We ran MACE-MPA-0 (machine-learned potential) on a neutral Li interstitial in M-carbon (C) [C2/m] (32-atom cell, from the pure elements) and found that its formation energy E_f is 2.87 eV.
When a neutral V_Zr center (next to 12 Zr) in cubic Zr7In [Fm-3m] (32-atom cell, In-rich) is calculated with PBEsol, the formation energy E_f is 1.87 eV.
When a neutral F_i center in cubic CsVF3 [Pm-3m] (30-atom cell) is calculated with r2SCAN (remark: doubtful), the M_tot per cell is 0.001 μB and the maximum local spin moment is 2.454 μB.
We ran r2SCAN on the (100) surface of GdCoSi3 [I4mm] (8.1 Å film) and found that its surface energy per unit area is 1.37 J m⁻².
When a neutral Mg_In center (4-fold site) in rhombohedral MgSnIn4Se8 [R3m] (28-atom cell) is calculated with r²SCAN+SOC, the DOS within ~0.4 eV of EF is 0.177 states/eV per atom.
When ThCr2Si2-type NpFe2Ge2 is calculated with rev-vdW-DF2 (remark: doubtful: the run may have ended in a false, metastable or unconverged electronic or spin state), the net magnetic moment μ is 0.00 μ_B/atom.
We ran r2SCAN on a 2D sheet of trigonal HfSTe [P3m1] (2 layers) and found that its electron affinity χ is 4.65 eV.
We ran HSE03 on the (101) surface of ThFe2Ge2 [I4/mmm] (3.8 Å film) (remark: doubtful: it includes the strain energy of another functional's geometry) and found that its surface energy per unit area is 0.70 J m⁻².